Computed values

When an excess carbon atom in a-Ru50Ta50 (in one cell, at the highest saddle of the easiest endless path, with nearby atoms Ta 2.07, Ta 2.12, Ta 2.17, Ta 2.19, Ru 2.20 Å away) is calculated with r²SCAN (remark: a learned potential made the glass; no mode is imaginary here, as the unstable one also moves the host), the carbon vibrational wavenumber in the fixed host (lowest of three modes) is 215 cm⁻¹, the ν_2 of C (fixed host, ν_1 ≤ ν_2 ≤ ν_3) is 576 cm⁻¹ and the highest of the three normal-mode frequencies of carbon in a rigid host is 730 cm⁻¹.
We ran rev-vdW-DF2 on the transition state for diffusion of C into the Rh(110) surface (1.6 C atoms/nm², between its most stable site on the surface and that up to 2.15 Å deep) and found that its frozen-host vibration frequency of the carbon atom for the softer of its two modes transverse to the path is 474 cm⁻¹ and its upper transverse-mode frequency of carbon in the rigid-lattice approximation is 636 cm⁻¹.
When an excess carbon atom in a-Ta36Si14N50 (in one cell, at the highest saddle of the easiest endless path, with nearby atoms Si 1.84, Ta 2.03, Ta 2.11, Ta 2.37 Å away) is calculated with r²SCAN (remark: a learned potential made the glass; no mode is imaginary here, as the unstable one also moves the host), the carbon vibrational wavenumber in the fixed host (lowest of three modes) is 245 cm⁻¹, the ν_2 of C (fixed host, ν_1 ≤ ν_2 ≤ ν_3) is 652 cm⁻¹ and the highest of the three normal-mode frequencies of carbon in a rigid host is 756 cm⁻¹.
We ran rev-vdW-DF2 on C adsorbed on Ni/Si-terminated NiSi(111) (axes b < a < c, 1.3 C atoms/nm², most stable site) and found that its ν_min(C) (lowest of 3 modes, fixed host) is 424 cm⁻¹, its ν_mid(C) (middle of 3 modes, fixed host) is 611 cm⁻¹ and its highest of the three C normal-mode frequencies in a rigid host is 707 cm⁻¹.
When carbon interstitial in the subsurface region of Ir(100) (1.7 C nm⁻², minimum-energy subsurface site no deeper than 2.15 Å) is calculated with rev-vdW-DF2 (remark: the real surface reconstructs, unlike this one), the ν_min(C) (lowest of 3 modes, fixed host) is 378 cm⁻¹, the ν_mid(C) (middle of 3 modes, fixed host) is 449 cm⁻¹ and the highest of the three C normal-mode frequencies in a rigid host is 757 cm⁻¹.
When the transition state for diffusion of C into the Al/Co-terminated CoAl(110) surface (1.5 C atoms/nm², between its most stable site on the surface and that up to 2.15 Å deep) is calculated with rev-vdW-DF2, the frozen-host vibration frequency of the carbon atom for the softer of its two modes transverse to the path is 640 cm⁻¹ and the upper transverse-mode frequency of carbon in the rigid-lattice approximation is 798 cm⁻¹.